[r2SCAN] Mn2Co3Ni5 [P4/mmm]: net magnetic moment μ = 1.6 μ_B/atom
[r2SCAN] CZSiS [Pmn2_1, No. 31], +3% uniaxial strain parallel to [010]: theoretical minimum vertical band gap = 1.838 eV [experimental value: unstrained Cu2ZnSiS4 (wurtz-stannite, Pmn21): smallest direct gap 3.32 eV (300 K)]
[PBEsol] Pb3CdS4 [Imma, No. 74]: reciprocal of the direction-averaged inverse hole effective mass = 0.214 m₀, relative energy vs. P4/mmm ordering = -11.45 meV per atom
[PBEsol] Mo3Al2 [P4/mbm]: reflectivity at 589 nm = 49.27 %, optical constant n at 589 nm = 4.067, optical constant n at 193 nm = 1.565
[PBEsol] Nb2VPt [P4_2/mmc, No. 131], FM spin arrangement: mean atomic volume = 16 Å³/atom
[r2SCAN] rock-salt columbium carbide [Fm-3m, No. 225]: bulk modulus B = 311 GPa [experimental value: bulk modulus 296 GPa]
[HSE06] Cu2CdGeSeS3 [Cm, No. 8], Cm site ordering, fraction of unlike pairs = 50%: energy relative to the Cm ordering with 67% unlike pairs = 22.81 meV per atom
[r2SCAN] Ti3CoPt2Si3 [P3m1, No. 156]: mean atomic volume = 16 Å³/atom
[r2SCAN-L] Cs2PdTeO6 [P-3m1, No. 164]: formation energy from the elements = -1.2 eV atom⁻¹
[r2SCAN] Sc3Ni2Ag [P4/mmm], on the lattice of Sc3Pd2Ag: theoretical energy gap = 0.0 eV
[SCAN+rVV10] FePtPdCu [F-43m, No. 216]: D(E) averaged from about 0.2 eV below to about 0.2 eV above E_F = 0.579 states/eV per atom, mean Fermi velocity ⟨v_F⟩ = 4.059 10⁵ m/s, spin polarization around the Fermi energy = -61.86 %, largest atomic spin magnetic moment = 3.416 μB
[MACE-MPA-0 (machine-learned potential)] Ta3WTi2C6 [P-3m1], -0.5% uniaxial strain along [11-20]: mean atomic volume = 11 Å³/atom
[r2SCAN] CsVBr6 [F-43m, No. 216]: mean atomic volume = 37 Å³/atom
[PBEsol] ZrV6Mn2 [C2/m]: softest optical mode frequency at q = 0 (negative if unstable) = 84.71 1/cm
[AM05] copper aluminum selenide [Pmn2_1, No. 31]: D(E) averaged from about 0.2 eV below to about 0.2 eV above E_F = 0.022 states/eV per atom
[PBEsol] Fe5Co4Pt [P4/mmm], +3.6% uniaxial strain along [001], other dimensions held: theoretical energy gap = 0.0 eV